Simulation summary

Compound & System & Method & Remark & Result \\
\hline
8-formula-unit anatase TiO$_2$ cell containing 4 Y_Ti and 2 oxygen vacancies (V_O) & lowest arrangement found, stress-free, space group C2/c, the ideal anatase cell's axes a ≤ b, single domain at 0 K and fixed strain & r2SCAN+rVV10 with PBEsol's Born charges and ε∞ & this method missed its lab check; the anatase cell is probably only metastable; the anatase cell is partly reconstructed & mean static dielectric constant ε$_0$ 13.1; total (electronic + ionic) dielectric constant along a 11.0; static dielectric tensor component ε$_{bb}$ 15.7; static permittivity parallel to the c axis 12.6 \\
perovskite SrTiO$_3$:Hf (4 Hf_Ti per 8 f.u.) & one quasi-random cell, stress-free, space group Cc, pseudocubic axes a ≤ b ≤ c, single domain at 0 K and fixed strain & LDA & the same calculation in r2SCAN+rVV10 missed its lab check; the cell is polar, so this may be a frozen ferroelectric's response; its symmetry isn't settled; omits the quantum motion that keeps real SrTiO3 non-polar & mean static dielectric constant ε$_0$ 72.1; total (electronic + ionic) dielectric constant along a 92.5; static dielectric tensor component ε$_{bb}$ 61.8; static permittivity parallel to the c axis 61.8 \\
polar o-Hf$_{0.5}$Zr$_{0.5}$O$_2$ with 6.25% of the cations replaced by Ce & (111) film at -1% biaxial strain, one quasi-random Hf15Zr15Ce2O64 cell & r2SCAN & not checked against measurements & average clamped static dielectric constant 24.2; static dielectric constant perpendicular to the film plane at constant strain 25.1; ε$_∞$ (mean) 5.02; κ along the long axis a (static, fixed strain) 21.0; static dielectric constant along b at fixed strain 26.0; low-frequency dielectric constant along [001], the polar axis, at constant strain 25.6 \\
ZrO$_2$ with the monoclinic P21/c structure, Al acceptors on 6.25% of the cation sublattice, O-site vacancies (1.56%) providing charge compensation & clamped to the polar phase's (001) plane at -1% biaxial strain, in its own lowest orientation, one quasi-random Zr30Al2O63 cell & r2SCAN & not checked against measurements & average clamped static dielectric constant 19.1; static relative permittivity perpendicular to the film plane, strain held fixed, long axis along the normal and twofold axis lying in the plane 16.4; ε$_∞$ (mean) 4.76; smallest eigenvalue of the static ε$_r$ tensor at zero strain change 16.0; intermediate principal value of the clamped static dielectric tensor 20.1; largest principal static dielectric constant at fixed strain 21.3 \\
polar orthorhombic Hf$_{0.5}$Zr$_{0.5}$O$_2$ with both Sn substitution (6.25% of cation sites) and uncompensated O-site vacancies (1.56% of O sites) & stress-free, one quasi-random Hf15Zr15Sn2O63 cell & HSE06 & not checked against measurements & average clamped static dielectric constant 23.4; ε$_∞$ (mean) 4.63; κ along the long axis a (static, fixed strain) 20.1; static dielectric constant along b at fixed strain 24.7; low-frequency dielectric constant along [001], the polar axis, at constant strain 25.4 \\
tetragonal (P42/nmc) Hf0.5Zr0.5O2 with Y on 6.25% of the cation sites and compensating vacancies on 1.56% of the O sites & clamped to the polar phase's (001) plane at 0% biaxial strain, in its own lowest orientation, one quasi-random Hf15Zr15Y2O63 cell & r2SCAN & the same calculation in r2SCAN+rVV10 missed its lab check; the tetragonal cell is distorted, and is tetragonal only on average; linear only in small fields & average clamped static dielectric constant 46.3; out-of-plane static permittivity at fixed strain, fourfold axis in plane 62.1; smallest eigenvalue of the static ε$_r$ tensor at zero strain change 21.4; intermediate principal value of the clamped static dielectric tensor 34.8; largest principal static dielectric constant at fixed strain 82.8 \\
polar Pca2₁ orthorhombic ZrO$_2$ & (011) film at -3% biaxial strain & r2SCAN+rVV10 & not checked against measurements & average clamped static dielectric constant 24.2; static dielectric constant perpendicular to the film plane at constant strain 26.0; ε$_∞$ (mean) 5.08; κ along the long axis a (static, fixed strain) 19.7; static dielectric constant along b at fixed strain 25.4; low-frequency dielectric constant along [001], the polar axis, at constant strain 27.6 \\
rutile cell of 12 TiO$_2$ formula units with 2 Ti replaced with Er and 1 O atom removed & lowest arrangement found, stress-free, space group Pm, the ideal rutile cell's axes a ≤ b, single domain at 0 K and fixed strain & r2SCAN+rVV10 with PBEsol's Born charges and ε∞ & this method missed its lab check; the rutile cell can't hold a distortion that may lower it; a very soft mode makes the permittivity uncertain along one axis; functionals disagree on whether it's polar; the cell is polar, so this may be a frozen ferroelectric's response; its symmetry isn't settled; undoped rutile TiO2 comes out much too soft & mean static dielectric constant ε$_0$ 71.1; total (electronic + ionic) dielectric constant along a 81.6; static dielectric tensor component ε$_{bb}$ 81.6; static permittivity parallel to the c axis 50.0 \\
TiO$_2$ anatase & (001) film at -1% biaxial strain, space group I41/amd, the ideal anatase cell's axes a ≤ b, single domain at 0 K and fixed strain & PBEsol & the same calculation in r2SCAN+rVV10 missed its lab check & mean static dielectric constant ε$_0$ 43.6; static out-of-plane permittivity 29.6; total (electronic + ionic) dielectric constant along a 50.7; static dielectric tensor component ε$_{bb}$ 50.7; static permittivity parallel to the c axis 29.6 \\
tetragonal (P42/nmc) Hf0.5Zr0.5O2 with N on 6.25% of the anion sites and compensating vacancies on 3.12% of the O sites & stress-free, one quasi-random Hf16Zr16O58N4 cell & r2SCAN & the same calculation in r2SCAN+rVV10 missed its lab check; the tetragonal cell is distorted, and is tetragonal only on average; the cell is held, and may deform if free & average clamped static dielectric constant 39.2; smallest eigenvalue of the static ε$_r$ tensor at zero strain change 22.7; intermediate principal value of the clamped static dielectric tensor 45.6; largest principal static dielectric constant at fixed strain 49.3 \\
Sc-doped tetragonal (P42/nmc) Hf$_{0.25}$Zr$_{0.75}$O$_2$ with Sc on 6.25% of cation sites and compensating vacancies on 1.56% of O sites & stress-free, one quasi-random Zr23Hf7Sc2O63 cell & LDA & the same calculation in r2SCAN+rVV10 missed its lab check & average clamped static dielectric constant 38.5; smallest eigenvalue of the static ε$_r$ tensor at zero strain change 21.1; intermediate principal value of the clamped static dielectric tensor 46.7; largest principal static dielectric constant at fixed strain 47.8 \\
monoclinic Hf$_{0.5}$Zr$_{0.5}$O$_2$, space group P21/c, with Ti substituted on 6.25% of the cation sublattice & clamped to the polar phase's (001) plane at +2% biaxial strain, in its own lowest orientation, one quasi-random Hf15Zr15Ti2O64 cell & r2SCAN+rVV10 & not checked against measurements & average clamped static dielectric constant 19.7; static permittivity normal to the film at fixed strain, with its long axis in the film's plane and its twofold axis in the film's plane 22.9; ε$_∞$ (mean) 4.82; smallest eigenvalue of the static ε$_r$ tensor at zero strain change 16.0; intermediate principal value of the clamped static dielectric tensor 20.0; largest principal static dielectric constant at fixed strain 23.0 \\